First-principles data

crystal & case & functional & remark & E − E$_V$ of amorphous La$_2$O$_3$ for the vertical +1 → 0 transition [eV] & E(q = 0, geometry of q = +1) − E(q = 0, relaxed geometry) [eV] & E − E$_V$ of amorphous La$_2$O$_3$ for the vertical 0 → +1 transition [eV] & E(q = +1, geometry of q = 0) − E(q = +1, relaxed geometry) [eV] & ΔQ (+1/0) [amu^½ Å] \\
\hline
an O vacancy near the interface of amorphous La2O3 on amorphous HfO2 & 3.5 Å into the amorphous La2O3 from interface 2, at a site bonded to 4 La & HSE06 hybrid DFT & one site in one model; a lower electronic state wasn't relaxed; includes a wider rearrangement of the stack; not converged with the cell's size; this method missed its lab check; includes rebonding & 4.84 & 1.14 & 2.92 & 0.79 & 19.9 \\